Computed values

When clean Si-Co-Si trilayer-terminated CoSi2(111) with adsorbed H2Se (molecular adsorption, coverage 0.91 nm⁻²) is calculated with rev-vdW-DF2 (remark: at best metastable, as a reacted form is lower in r2SCAN+rVV10), the d_min(Se_ads-Co_surf) is 2.40 Å.